PBE run on hafnium zirconium titanium nitride HfZr2Ti2N5 (I4/mmm, tetragonal), Cl replacing N (next to 1 Ti and 5 Zr), 10% Cl-doped finished: density of states within about 0.4 eV of the Fermi energy = 0.418 states/eV per atom
r2SCAN+rVV10 run on iridium tungsten oxide IrWO5 (Amm2, orthorhombic) finished: density of states within about 0.4 eV of the Fermi energy = 0.250 states/eV per atom
LDA run on Ru-Ir compound RuIr (P-6m2, hexagonal), neutral Ir monovacancy, supercell of 36 atoms finished: density of states within about 0.4 eV of the Fermi energy = 0.932 states/eV per atom
GFN1-xTB (tight binding) run on Si4Ge3C (P-43m, cubic) finished: density of states within about 0.4 eV of the Fermi energy = 0.167 states/eV per atom, energy of mixing ΔE_mix (reference states: SiGe and SiC, both in space group F-43m) = 138.2 meV/atom
PBE run on Zr8C3N5 (Cmm2, orthorhombic), Nb replacing Zr (site 2 of 4), 12.5% Nb-doped finished: density of states within about 0.4 eV of the Fermi energy = 0.283 states/eV per atom
MS2 run on tantalum molybdenum carbide TaMoC2 (Imm2, orthorhombic) finished: density of states within about 0.4 eV of the Fermi energy = 0.521 states/eV per atom
PBE+D3(BJ) run on zirconium ditelluride (P-3m1, trigonal) finished: density of states within about 0.4 eV of the Fermi energy = 0.342 states/eV per atom
PBE run on hafnium niobium selenide HfNbSe4, Br replacing Se (next to 1 Hf and 2 Nb) in a sheet, 12.5% Br-doped (remark: doubtful: the cells may differ in a second way, such as a distortion that only some of them made, so their differences needn't come from the stated change) finished: density of states within about 0.4 eV of the Fermi energy = 0.398 states/eV per atom
PW91 run on BaPbGe2O6 (P4/mmm, tetragonal), Al replacing Ge, 25% Al-doped finished: density of states within about 0.4 eV of the Fermi energy = 0.268 states/eV per atom
PBE run on Hf3CN2 (P-3m1), B substituting for N, 1 in 8 finished: density of states within about 0.4 eV of the Fermi energy = 0.223 states/eV per atom
r2SCAN run on WMoP3As (Cm), neutral Mo vacancy, 36-atom cell finished: density of states within about 0.4 eV of the Fermi energy = 0.222 states/eV per atom
GFN1-xTB (tight binding) run on titanium molybdenum sulfide TiMoS4 (P-6m2, hexagonal), In replacing Ti, substitution level 1/4 (remark: doubtful: it relaxed to a cell whose proportions differ from the given one's by over 8%) finished: density of states within about 0.4 eV of the Fermi energy = 0.561 states/eV per atom
r2SCAN run on vanadium tantalum niobium carbide VTaNbC3 (P3m1, trigonal), neutral Ta-on-Nb antisite, supercell of 24 atoms finished: density of states within about 0.4 eV of the Fermi energy = 0.379 states/eV per atom
PW91 run on copper tin oxide CuSn5O6 (P4mm, tetragonal) (remark: doubtful) finished: density of states within about 0.4 eV of the Fermi energy = 0.139 states/eV per atom
LDA run on ordered W0.5Mo0.5Te2 (Pmn21, orthorhombic) finished: density of states within about 0.4 eV of the Fermi energy = 0.338 states/eV per atom
r2SCAN run on ordered WGe0.75Si1.25 (Amm2, orthorhombic), neutral Si monovacancy (next to 1 Ge, 4 Si and 5 W), supercell of 24 atoms finished: density of states within about 0.4 eV of the Fermi energy = 0.315 states/eV per atom